compound	case	theory	remark	result
a Si vacancy near the interface of Si4O5N2 on Si(001)	3.3 Å into the Si from interface 2, at a site bonded to 4 Si	HSE	one site in one model; one charge is only metastable; includes a wider rearrangement of the stack; the carrier is trapped on other atoms nearby; its rebonding leaves an atom further out short of a bond; not converged with the cell's size; this method missed its lab check	ε(+2/+1) − E_VBM, Si -0.21 eV; EC − Et (+2/+1, Si) 1.33 eV; thermodynamic transition level ε(+2/+1) relative to the valence band maximum of amorphous Si4O5N2 2.00 eV; trap depth below the conduction band of amorphous Si4O5N2, +2/+1 transition 4.01 eV
interstitial O near the interface of HfO2 on Si(001)	0.9 Å into the amorphous HfO2 from interface 2, the lower (001) face of Si against HfO2, bonded to 1 Hf + 1 Si at charge 0, bonded to 1 Hf + 1 Si at charge -2	r²SCAN	one site in one model; one charge is only metastable; its rebonding leaves an atom further out short of a bond; the defect moves or rebonds away from this site; the same calculation in HSE06 missed its lab check	ε(0/-1) − E_VBM, Si 2.96 eV
oxygen vacancy close to the Si(001)–SiO2 interface in structural model 3	0.4 Å from interface 1 on the amorphous SiO2 side	r²SCAN	one site in one model; a metastable level in HSE06; the same calculation in HSE06 missed its lab check	ε(+2/+1) − E_VBM, Si 0.01 eV
B in the Si dangling-bond site backed by two Si and one O, near the interface between HfSiO4 and Si(001)	d = 0.7 Å into Si, interface 1: upper Si(001)/HfSiO4	r²SCAN	one site in one model; a metastable level in HSE06; a nearby site is lower; a lower state of another sort isn't counted; includes a wider rearrangement of the stack; the carrier is trapped on other atoms nearby; the same calculation in HSE06 missed its lab check	ε(+1/0) − E_VBM, Si 0.44 eV